crystal	case	method	remark	result
bare, unpassivated (110) RuAl	Cl atom (bonded to W, and to Ru of the surface; Cl-W 2.32 Å, Cl-surface Ru 2.41 Å) of intact adsorbed WOCl4, adsorption density 1.00 nm⁻²	r2SCAN ΔSCF on r2SCAN+rVV10 geometries	its lab check passed, but had no case like this; at best metastable, as a reacted form is lower	core-level Cl 2p3/2 binding energy (from the Fermi level, calibrated to one measured line) 199.19 eV
bare α-Al2O3(0001)	Cl atom (bonded to Ta; Cl-Ta 2.36 Å) of intact adsorbed TaCl5, coverage 0.73 per nm²	PBEsol ΔSCF on r2SCAN+rVV10 geometries	its lab check passed, but had no case like this	core-level Cl 2p3/2 binding energy (from the vacuum level of the adsorbate-free surface, calibrated to one measured line) 203.46 eV
pristine (010) facet of Pnma NiSi (smallest lattice constant b)	Cl atom (bonded to Si of the surface) of reacted HCl (split into Cl (on Si) and H (on Si)), adsorption density 0.89 nm⁻²	RPBE ΔSCF on r2SCAN+rVV10 geometries	its lab check passed, but had no case like this; the thin slab distorts; the surface is metastable, as it has a lower form; other products may be lower	core-level Cl 2p3/2 binding energy (from the Fermi level, calibrated to one measured line) 198.64 eV
bare Cu(111)	Cl atom (bonded to 3 Cu of the surface; one of 3 alike) of reacted SnCl4 (split into Cl2Sn (on Cu) and 2 × Cl (on Cu)), coverage 1.14 per nm²	PBEsol ΔSCF on r2SCAN+rVV10 geometries	its lab check passed, but had no case like this; other products may be lower	core-level Cl 2p3/2 binding energy (from the Fermi level, calibrated to one measured line) 198.38 eV
(101) surface of α-cristobalite SiO₂ with a single-silanol density of 4.9 nm⁻²	Cl atom (bonded to Nb; Cl-Nb 2.26 Å) of intact adsorbed NbCl5, adsorption density 0.61 nm⁻²	r2SCAN ΔSCF on r2SCAN+rVV10 geometries	its lab check passed, but had no case like this	core-level Cl 2p3/2 binding energy (from the vacuum level of the adsorbate-free surface, calibrated to one measured line) 205.29 eV
clean Ru(0001)	Cl atom (bonded to Mo) of intact adsorbed MoCl5, adsorption density 0.99 nm⁻²	PBEsol ΔSCF on r2SCAN+rVV10 geometries	its lab check passed, but had no case like this; a charge-transfer final state, so the main line may lie higher	core-level Cl 2p3/2 binding energy (from the Fermi level, calibrated to one measured line) 197.38 eV
(2×2)-O_fcc/Ir(111) at θ_O = 0.25	Cl atom (bonded to Ta, and to Ir of the surface; one of 2 alike) of intact adsorbed TaCl5, adsorption density 0.98 nm⁻²	RPBE ΔSCF on r2SCAN+rVV10 geometries	its lab check passed, but had no case like this; at best metastable, as a reacted form is lower; a bond of the surface opens	core-level Cl 2p3/2 binding energy (from the Fermi level, calibrated to one measured line) 197.96 eV
clean Mo(110)	Cl atom (bonded to 3 Mo of the surface; one of 4 alike) of reacted Si2Cl6 (split into 2 × ClSi (on Mo) and 4 × Cl (on Mo)), adsorption density 0.89 nm⁻²	r2SCAN ΔSCF on r2SCAN+rVV10 geometries	its lab check passed, but had no case like this; other products may be lower	core-level Cl 2p3/2 binding energy (from the Fermi level, calibrated to one measured line) 199.24 eV
surface-hydroxylated m-HfO₂(1̄11) (2.3 OH_t and 2.3 OH_br per nm²)	Cl atom (in Cl3Hf; bonded to Hf) of the adsorbed product of the step O-H* + HfCl4 → O-HfCl3* + HCl, adsorption density 0.76 nm⁻²	PBEsol ΔSCF on r2SCAN+rVV10 geometries	its lab check passed, but had no case like this; the product may have lower forms	core-level Cl 2p3/2 binding energy (from the vacuum level of the adsorbate-free surface, calibrated to one measured line) 203.80 eV
amorphous InGaZnO4 with 6.9 OH per nm²	Cl atom (in AlClHO; bonded to Al) of the adsorbed product of the step O-AlCl2* + H2O → O-AlCl(OH)* + HCl (earlier: AlCl3 monomer binds at O-H and loses Cl as HCl), coverage 0.86 per nm²	r2SCAN ΔSCF on r2SCAN+rVV10 geometries	its lab check passed, but had no case like this; one small patch, and a learned potential made the glass; the surface is metastable, as it has a lower form; the product may have lower forms	core-level Cl 2p3/2 binding energy (from the vacuum level of the adsorbate-free surface, calibrated to one measured line) 203.55 eV
bare, unpassivated (100) TiN	Cl atom (in ClH2Si; bonded to Si, and to Ti of the surface) of reacted SiH2Cl2 (split into ClH2Si (on Ti) and Cl (on Ti)), adsorption density 0.86 nm⁻²	r2SCAN ΔSCF on r2SCAN+rVV10 geometries	its lab check passed, but had no case like this; other products may be lower	core-level Cl 2p3/2 binding energy (from the Fermi level, calibrated to one measured line) 199.61 eV
Si(100)-(2×1), with one NH2 and one H on each dimer, and every NH2 on the same side of the row	Cl atom (bonded to Al; one of 3 alike) of intact adsorbed AlCl3, coverage 0.85 per nm²	PBEsol ΔSCF on r2SCAN+rVV10 geometries	its lab check passed, but had no case like this	core-level Cl 2p3/2 binding energy (from the vacuum level of the adsorbate-free surface, calibrated to one measured line) 203.37 eV
bare, unpassivated (110) NiAl	Cl atom (bonded to Al and 2 Ni of the surface) of reacted SnCl4 (split into Cl3Sn (on Al and Ni) and Cl (on Al and Ni)), adsorption density 1.08 nm⁻²	RPBE ΔSCF on r2SCAN+rVV10 geometries	its lab check passed, but had no case like this; other products may be lower	core-level Cl 2p3/2 binding energy (from the Fermi level, calibrated to one measured line) 198.91 eV
buckled-dimer Si₀.₅Ge₀.₅(100)p(2×2) surface without adsorbates	Cl atom (in ClMoO2; bonded to Mo) of reacted MoO2Cl2 (split into ClMoO2 (on Ge and Si) and Cl (on Si)), adsorption density 0.82 nm⁻²	PBEsol ΔSCF on r2SCAN+rVV10 geometries	its lab check passed, but had no case like this; one random arrangement of the alloy; other products may be lower; less sure, as electrons probably drifted into a level that the hole pulls down	core-level Cl 2p3/2 binding energy (from the vacuum level of the adsorbate-free surface, calibrated to one measured line) 203.95 eV
bare C54-TiSi2(001)	Cl atom (bonded to B, and to Ti of the surface; one of 3 alike) of intact adsorbed BCl3, coverage 0.64 per nm²	r2SCAN ΔSCF on r2SCAN+rVV10 geometries	its lab check passed, but had no case like this; the thin slab distorts; the surface is metastable, as it has a lower form	core-level Cl 2p3/2 binding energy (from the Fermi level, calibrated to one measured line) 199.98 eV
clean W(110)	Cl atom (bonded to 3 W of the surface) of reacted MoO2Cl2 (split into ClMoO2 (on W) and Cl (on W)), adsorption density 0.88 nm⁻²	RPBE ΔSCF on r2SCAN+rVV10 geometries	its lab check passed, but had no case like this; other products may be lower	core-level Cl 2p3/2 binding energy (from the Fermi level, calibrated to one measured line) 199.57 eV